DFT results

[rev-vdW-DF2] Mg2SiO4 in P-3m1, +1% biaxial strain in the (0001) plane: calculated min. direct gap = 4.718 eV; vs observed: unstrained Mg2SiO4 (forsterite, Pnma): band gap 8.7 eV (300 K, normal-incidence specular reflectance)
[GGA-PBEsol] SrPtAl2 in R3m: minimum optical phonon frequency ω_min at the Γ point (imaginary modes negative) = 83.91 cm-1, e-ph resistivity at room temperature (I ∥ ab) = 20.26 uOhm cm, phonon-limited resistivity along the c axis at room temperature = 45.73 uOhm cm, dimensionless electron–phonon coupling λel-ph = 0.504, 300 K electron mean free path = 7.468 nm
[GGA-PBEsol] Al2TeSe4 in I4/m: cell volume per atom = 25 Å³/atom
[r2SCAN+D3(BJ)] Si2MoWO10 in P-1 (remark: doubtful): electron effective mass m* = 1.14 m_e
[GGA-PBEsol] Sr2CdPbTe4 in P2/m: G_VRH = 19.47 GPa, VRH-averaged elastic modulus E = 50.49 GPa, Voigt-Reuss-Hill Poisson ratio ν_VRH = 0.296, longitudinal acoustic velocity (polycrystalline average) = 3.279 km s⁻¹, isotropic aggregate VS = 1.764 km s⁻¹
[WC] Ti2RhPtPb2 in P-6m2: calculated energy gap = 0.0 eV
[HSE12s+SOC] SrYAl4 in F-43m, +0.5% biaxial strain parallel to (110): calculated energy gap = 0.0 eV
[DFT-LDA] V2CGe in R-3m: density of states within about 0.2 eV of the Fermi energy = 0.941 states/eV per atom, Fermi-surface average of vF = 3.247 10⁵ m/s
[r²SCAN] luzonite Cu3AsS4, +3% uniaxial deformation along [100], cell otherwise fixed: density of states within about 0.2 eV of the Fermi energy = 0.108 states/eV per atom, E(ε) − E(0) = 5.512 meV per atom, uniaxial stress (tension positive) = 3.156 GPa
[GGA-PBEsol] Ba3CaP4As4 in Cm: density of states within about 0.4 eV of the Fermi energy = 0.242 states/eV per atom, excess enthalpy over a mechanical mixture of P21/m BaPAs and P21/m CaPAs = 25.75 meV per atom
[TPSS] Ag2Cu in P63/mmc, at the lattice parameters of Pt2Cu: density of states within about 0.2 eV of the Fermi energy = 0.262 states/eV per atom
[SevenNet-l3i5 (machine-learned potential)] YAgO in P4/nmm: G_VRH = 17.86 GPa, VRH-averaged elastic modulus E = 49.97 GPa, elastic constant C11 = 105.0 GPa, elastic constant C12 = 77.75 GPa, elastic constant C13 = 68.07 GPa, elastic constant C33 = 106.2 GPa
[r2SCAN+rVV10] Zr3Se5Te in P3m1: cell volume per atom = 26 Å³/atom
[GGA-PBEsol] CuZnAs in P63mc: density of states within about 0.2 eV of the Fermi energy = 0.099 states/eV per atom, G_VRH = 28.47 GPa, VRH-averaged elastic modulus E = 76.51 GPa, elastic constant C11 = 163.6 GPa, elastic constant C12 = 89.11 GPa, elastic constant C13 = 43.20 GPa
[GGA-PBEsol] MgAuCu2 in I4/mmm: density of states within about 0.2 eV of the Fermi energy = 0.298 states/eV per atom, Fermi-surface average of vF = 10.80 10⁵ m/s, G_VRH = 45.86 GPa, VRH-averaged elastic modulus E = 122.5 GPa, elastic constant C11 = 160.0 GPa, elastic constant C12 = 96.73 GPa
[TM] PdAgC2 in R-3m: density of states within about 0.2 eV of the Fermi energy = 0.473 states/eV per atom, Fermi-surface average of vF = 3.657 10⁵ m/s
[r²SCAN] SrZnCuGe2 in I-4m2: density of states within about 0.2 eV of the Fermi energy = 0.217 states/eV per atom, ħω_p (directional average) = 4.735 eV, ωp (basal plane) = 5.013 eV, Drude plasma frequency for light polarized along c = 4.123 eV, ⟨ρλ⟩ (orientational average) = 19.41 10⁻¹⁶ Ω m², basal-plane ρλ = 17.86 10⁻¹⁶ Ω m²
[DFT-LDA] CdHg2Zn2S5 in R3m: formation enthalpy = -0.6 eV per atom
[r²SCAN] InGa3PBi3 in P3m1: formation enthalpy = 0.0 eV per atom
[PET-OMat-S (machine-learned potential)] Ca4Au2SbP in P2/m: cell volume per atom = 25 Å³/atom
[GGA-PBEsol] Mg2Au2AlGa in P-4m2: cell volume per atom = 20 Å³/atom
[GGA-PBEsol] SrGeSn2O6 in Imm2: Voigt-Reuss-Hill Poisson ratio ν_VRH = 0.283, longitudinal acoustic velocity (polycrystalline average) = 5.827 km s⁻¹, isotropic aggregate VS = 3.206 km s⁻¹, Debye temperature from elastic wave velocities = 451.9 K
[GGA-PBEsol] MgGeP2 (magnesium germanium diphosphide) in I-42d, -1% biaxial strain parallel to (100): calculated min. direct gap = 1.224 eV; vs observed: unstrained MgGeP2 (sphalerite, F-43m): band gap 2.0 eV
[r2SCAN+SOC] AgCuIn2 in Amm2: density of states within about 0.2 eV of the Fermi energy = 0.278 states/eV per atom